We ran LAK on r2SCAN geometries on an O atom (bonded to 1 Ga and 3 Zn; 3.21 Å from the defect) at interstitial H (charge -1; as a hydroxyl; nearest metals Zn at 2.5 Å, Zn at 2.6 Å, Zn at 2.7 Å, Zn at 2.8 Å and Zn at 2.9 Å) in Ga-Zn-O in the amorphous phase (Ga:Zn at. ratio 1:5) (remark: such values missed their lab check; a learned potential made the glass; metals trap two of the electrons, and in HSE06 such forms are almost never as stable as charge +1; includes a lasting rearrangement of the glass) and found that its quadrupole coupling C_Q of ¹⁷O is -1.96 MHz.
We ran DFT (r2SCAN) on an O atom (bonded to 2 Ga and 1 Zn; 3.36 Å from the defect) at two interstitial H from a split H2 (charge 0; as one H on metal and a hydroxyl; the metals nearest to either H are Ga at 1.6 Å, Ga at 2.4 Å, Ga at 2.5 Å, Zn at 2.8 Å and Ga at 3.0 Å) in amorphous Ga-Zn oxide (Ga:Zn = 5:1) (remark: such values missed their lab check; a learned potential made the glass) and found that its quadrupole coupling C_Q of ¹⁷O is 5.16 MHz and its field-gradient asymmetry η is 0.12.
We ran HSE06 on r2SCAN geometries on an O atom (bonded to 3 Ga; 3.51 Å from the defect) at interstitial H (charge +1; as a hydroxyl; nearest metals Ga at 2.4 Å, Zn at 2.5 Å, Zn at 2.6 Å, Ga at 2.8 Å and Ga at 3.1 Å) in amorphous Ga-Zn oxide (Ga:Zn = 2:1) (remark: such values missed their lab check; a learned potential made the glass) and found that its quadrupole coupling C_Q of ¹⁷O is 5.68 MHz.
We ran DFT (r2SCAN) on an O atom (bonded to 2 Ga and 1 Zn; 2.50 Å from the defect) at interstitial H (charge +1; as a hydroxyl; nearest metals Ga at 2.3 Å, In at 2.8 Å, Ga at 3.0 Å, Zn at 3.1 Å and Ga at 3.2 Å) in amorphous mixed oxide of indium, gallium and zinc in the atomic proportions 1:4:1 (remark: such values missed their lab check; a learned potential made the glass; includes a lasting rearrangement of the glass) and found that its quadrupole coupling C_Q of ¹⁷O is 5.96 MHz and its field-gradient asymmetry η is 0.62.